S substituting for Si at the Σ3 (112)[1-10] symmetric tilt boundary in fluorite CoSi$_{2}$, substitutional at a Si site 1.2 Å from the GB plane, one solute per 1.04 nm² / DFT (r2SCAN) (remark: not checked against measurements) / energy of the segregated solute minus that of the solute on a substitutional site in bulk CoSi$_{2}$ -0.10 eV